Within DFT (r2SCAN), La8NiRh2C (P2/m) is found to have a real relative permittivity (n² − k²) at 633 nm of -1.4 and an imaginary part of the relative permittivity at 633 nm of 16.
Cu2AuAlS4 (I-42m) was studied in DFT (r2SCAN), where its width of the hyperbolic frequency range equals 0.00 eV and its average interband ε₂ between 800 and 2500 nm equals 13.
Np-237 Mossbauer data on Ba4NpPu3O12 (No. 148) was studied in DFT (r2SCAN), where its Np Mössbauer isomer shift with respect to NpAl2 equals -10 mm/s.
Sr2CuIrO6 (No. 87) was studied in r²SCAN+U, where its mean Sr Bader volume equals 15.7 Å^3, its mean Cu Bader volume equals 8.7 Å^3, its mean Ir Bader volume equals 10.3 Å^3 and its mean O Bader volume equals 12.1 Å^3.